GGA-PBEsol gives La$_{6}$AgAu$_{3}$ (space group Amm2) a longitudinal acoustic velocity (polycrystalline average) of 2.856 km s⁻¹, a polycrystalline transverse sound velocity of 1.484 km s⁻¹ and a Debye characteristic temperature from elastic data of 164.9 K. HSE gives the CuSnSb (110) surface (space group F-43m) (4.6 Å thick layer) a theoretical band gap of 0.0 eV. EAM (force field) gives WPt$_{5}$ (space group R32) (remark: without LO-TO splitting) a highest optical phonon frequency at Γ of 151 cm-1. TM predicts that phosphorus incorporated on the gallium sublattice in SC16 GaAs (sublattice concentration 1/16) (remark: doubtful: it includes the strain energy of another functional's geometry) has a ΔE$_{sub}$ of 1.5 eV.